DFT results

Q: What does HSE06+SOC give for p-type conduction in zinc oxide (ZnO) (space group F-43m)?
A: The maximum PF/τ at room temperature is 21 ×10¹⁰ W/(m K² s), the maximum PF/τ at 600 K is 56 ×10¹⁰ W/(m K² s) and the maximum PF/τ at 900 K is 90 ×10¹⁰ W/(m K² s).